Crystal & Space group & Case & Theory & Remark & Lattice thermal conductivity at 300 K (free paths limited by boundaries to 20 nm) [W/(m K)] & Lattice thermal conductivity at 300 K (free paths limited by boundaries to 100 nm) [W/(m K)] & Lattice thermal conductivity at 300 K (free paths limited by boundaries to 1000 nm) [W/(m K)] \\
\hline
4H-SiC & P6$_3$mc & Ti$_\text{C}$ center, 4H phase, 1×10²⁰ cm⁻³ of off-center Ti_C(h) in the +2 charge state, akin to a vacancy-interstitial complex, without electron-phonon scattering, orientationally averaged & r2SCAN + T-matrix and Boltzmann transport & this method missed its lab check on dopants that give free carriers; the defect's scattering is probably a little low & 20.5 & 37.9 & 66.2 \\